DFT results

[rev-vdW-DF2] parallel heterobilayer of SnS₂ on GaS with AbbA CaB stacking, atomic planes listed from the bottom, A/B/C for anions, layers strained to share one in-plane unit cell (remark: not checked against measurements; sensitive to the choice of valence shells): energy measured from the AbbA BcA stacking sequence = 2.99 meV per unit cell, interlayer distance between facing atomic planes = 3.054 Å